A Pd-on-Mg substitution (PdMg) in anti-bixbyite magnesium nitride (1 out of 24) was studied in DFT (PBEsol), where its calculated gap between filled and empty levels equals 0.124 eV. Within DFT (PBEsol), neutral antisite Mg on the Ag sublattice (MgAg) in orthorhombic Ag1 Cs1 Mg1 S2 in No. 67 (supercell size: 30 atoms) (remark: doubtful: the moment doesn't fit the electron count, so bands are partly filled on this k-mesh) is found to have a net spin moment of the cell of 0.666 μB and a largest spin moment on one atom of 0.061 μB. A (010)-oriented surface of monoclinic Pb4 Se4 Sn1 Te1 in No. 8 (8.7 Å thick film) was studied in DFT (PBEsol), where its electron affinity equals 3.81 eV. YFe6Si6 in P6/mmm was studied in PET-OMat-S (machine-learned potential), where its energy of formation equals -0.47 eV/atom. A (010)-oriented surface of orthorhombic Pb5 S1 Se2 Te2 in No. 44 (9.3 Å thick film) was studied in r2SCAN meta-GGA, where its electron affinity equals 3.64 eV. rhombohedral S1 Sb2 Te2 in No. 166 was studied in r2SCAN+rVV10, where its volume equals 29.9 Å³/atom. Within r2SCAN meta-GGA, Na substituting for Zr in Co2ZrSi2 in I4/mmm (1 in 5) is found to have a density of states within about 0.4 eV of the Fermi level of 0.458 states/eV per atom. monoclinic Al1 In2 Se2 Te1 in No. 8 was studied in MACE-MPA-0+D3(BJ) (machine-learned potential), where its shear modulus (Hill average) equals 13.69 GPa, its Young's modulus (Hill average) equals 34.89 GPa, its highest zone-centre vibration of the computed cell equals 329.0 cm⁻¹ and its Poisson's ratio (Hill average) equals 0.275.